Calculated properties

At the r2SCAN+rVV10 level, trigonal Ga3InSe3S (P3m1) (+4.5% axial strain along [1-100] at fixed cross-section) shows an energy relative to the unstrained cell of 14.00 meV/atom and a uniaxial stress, positive in tension of 3.839 GPa.
According to PET-OMat-S (machine-learned potential), tetragonal Al5ZnCu3Mn3 (P4mm) (+0.8% [100] uniaxial strain) has an energy relative to the unstrained cell of 0.349 meV/atom and a uniaxial stress, positive in tension of 1.058 GPa.
At the r2SCAN meta-GGA level, NbO2 (I41/a) (-0.8% uniaxial strain along [001]) shows an energy relative to the unstrained cell of 0.709 meV/atom and a uniaxial stress, positive in tension of -2.351 GPa.
According to rigid-ion Morse (force field), monoclinic SnSi2O6 (C2) (+3% axial strain along [100] at fixed cross-section) has an energy relative to the unstrained cell of 2.482 meV/atom and a uniaxial stress, positive in tension of 2.042 GPa.
According to PET-MAD-S 1.6 (machine-learned potential), HfNbSi2C4 (P3m1) (+1.5% uniaxial strain along [0001], other dimensions held) has an energy relative to the unstrained cell of 2.614 meV/atom and a uniaxial stress, positive in tension of 4.383 GPa.
At the DFT (PBEsol) level, triclinic SnZrHf2O8 (P1) (+1.6% [001] uniaxial strain) shows an energy relative to the unstrained cell of 1.975 meV/atom and a uniaxial stress, positive in tension of 3.616 GPa.
According to SevenNet-l3i5 (machine-learned potential), rhombohedral BiGaPd3S2 (R-3m) (under biaxial strain of -3% in the (10-10) plane) has an energy relative to the unstrained cell of 7.228 meV/atom and a mean in-plane stress, positive in tension of -2.209 GPa.
According to PET-MAD-S 1.6 (machine-learned potential), t-ZrO2 (-0.75% [110] uniaxial strain) has an energy relative to the unstrained cell of 0.798 meV/atom and a uniaxial stress, positive in tension of -3.060 GPa.
According to CHGNet 0.3.0 (machine-learned potential), orthorhombic MoTi3Si8 (C222) (under biaxial strain of -0.5% in the (001) plane) has an energy relative to the unstrained cell of 0.424 meV/atom and a mean in-plane stress, positive in tension of -0.951 GPa.
According to rev-vdW-DF2, trigonal Zr2HfS3Se3 (P3m1) (-4.5% [11-20] uniaxial strain) has an energy relative to the unstrained cell of 19.47 meV/atom and a uniaxial stress, positive in tension of -5.871 GPa.
According to r2SCAN+D3(BJ), trigonal Sn5S3Se7 (P3m1) (+3% biaxial (0001) strain at constant perpendicular cell length) has an energy relative to the unstrained cell of 19.39 meV/atom and a mean in-plane stress, positive in tension of 3.888 GPa.
At the DFT-LDA level, ScGeSbTe4 (Cmme) (+0.8% biaxial strain in the (001) plane) shows an energy relative to the unstrained cell of 1.071 meV/atom and a mean in-plane stress, positive in tension of 0.670 GPa.
At the PET-OMat-S (machine-learned potential) level, rhombohedral Mo3WZrHf (R3m) (under biaxial strain of +1.5% in the (0001) plane) shows an energy relative to the unstrained cell of 7.273 meV/atom and a mean in-plane stress, positive in tension of 4.207 GPa.
At the DFT (PBEsol) level, cubic WLi2O4 (Fd-3m) (+2.4% biaxial (001) strain at constant perpendicular cell length) shows an energy relative to the unstrained cell of 4.674 meV/atom and a mean in-plane stress, positive in tension of 3.205 GPa.
At the MACE-MPA-0 (machine-learned potential) level, orthorhombic CoRu2Hf3As3 (Amm2) (under biaxial strain of +1.5% in the (001) plane) shows an energy relative to the unstrained cell of 6.867 meV/atom and a mean in-plane stress, positive in tension of 4.505 GPa.
At the MEAM (force field) level, fcc Al (under biaxial strain of -2.4% in the (110) plane) shows an energy relative to the unstrained cell of 7.303 meV/atom and a mean in-plane stress, positive in tension of -2.961 GPa.
According to CHGNet 0.3.0 (machine-learned potential), InAl3NAs3 (Cm) (+2% biaxial strain in the (001) plane) has an energy relative to the unstrained cell of 1.769 meV/atom and a mean in-plane stress, positive in tension of 0.725 GPa.
At the MACE-MPA-0 (machine-learned potential) level, monoclinic SiGe (Pm) (-1% [001] uniaxial strain) shows an energy relative to the unstrained cell of 0.806 meV/atom and a uniaxial stress, positive in tension of -1.186 GPa.
According to DFT (PBE), NaLaTi2O6 (I-42m) (-0.75% uniaxial strain along [001]) has an energy relative to the unstrained cell of 0.535 meV/atom and a uniaxial stress, positive in tension of -1.969 GPa.
At the DFT (PBEsol) level, MgCdZn2O4 (P3m1) (-2.25% biaxial strain in the (0001) plane) shows an energy relative to the unstrained cell of 7.457 meV/atom and a mean in-plane stress, positive in tension of -4.071 GPa.
According to SevenNet-0 (machine-learned potential), rhombohedral Zn7Nb6 (R-3m) (under biaxial strain of -4.5% in the (0001) plane) has an energy relative to the unstrained cell of 36.06 meV/atom and a mean in-plane stress, positive in tension of -9.187 GPa.
At the DFT (PBEsol) level, hexagonal Rh5B4 (P63/mmc) (-0.5% [11-20] uniaxial strain) shows an energy relative to the unstrained cell of 0.176 meV/atom and a uniaxial stress, positive in tension of -0.957 GPa.
At the DFT (PBEsol) level, trigonal MoNb2ZrN4 (P-3m1) (under biaxial strain of +2% in the (11-20) plane) (remark: doubtful) shows an energy relative to the unstrained cell of 16.44 meV/atom.
According to DFT (PBEsol), a two-dimensional crystal of C (in-plane uniaxial ε = +1%, ⊥ shortest lattice translation) (remark: doubtful: the k-mesh, or the interpolation on it, may be too coarse) has an energy relative to the unstrained cell of 2.212 meV/atom and a uniaxial stress, positive in tension of 3.090 N/m.
At the PBE+D3(BJ) level, orthorhombic HgSrPBr (Pmm2) (+2% axial strain along [010] at fixed cross-section) shows an energy relative to the unstrained cell of 1.929 meV/atom and a uniaxial stress, positive in tension of 1.062 GPa.
At the DFT (PBE) level, antifluorite Na2O (-1.2% [111] uniaxial strain) shows an energy relative to the unstrained cell of 0.452 meV/atom and a uniaxial stress, positive in tension of -0.765 GPa.
At the MACE-MPA-0 (machine-learned potential) level, monoclinic HgAg2Ni (C2/m) (under biaxial strain of -1.6% in the (100) plane) shows an energy relative to the unstrained cell of 0.977 meV/atom and a mean in-plane stress, positive in tension of -1.094 GPa.
At the SevenNet-0 (machine-learned potential) level, cubic TaNaO3 (under biaxial strain of +2% in the (001) plane) shows an energy relative to the unstrained cell of 14.07 meV/atom and a mean in-plane stress, positive in tension of 8.579 GPa.
According to GFN1-xTB (tight binding), tetragonal SnPb3SeTe3 (P4/mmm) (-0.5% [110] uniaxial strain) has an energy relative to the unstrained cell of 0.720 meV/atom and a uniaxial stress, positive in tension of -1.654 GPa.
At the DFT (PBE) level, monoclinic ZnMg5O6 (C2/m) (under biaxial strain of -2% in the (001) plane) shows an energy relative to the unstrained cell of 9.180 meV/atom and a mean in-plane stress, positive in tension of -7.634 GPa.
According to DFT (PBE), Ti6AlSiC4 (P-6m2) (+2% biaxial strain in the (0001) plane) has an energy relative to the unstrained cell of 11.51 meV/atom and a mean in-plane stress, positive in tension of 7.362 GPa.
At the PET-OMAD-S (machine-learned potential) level, Rb2MoO4 (C2/m) (+2.25% uniaxial strain along [100]) shows an energy relative to the unstrained cell of 1.039 meV/atom and a uniaxial stress, positive in tension of 0.719 GPa.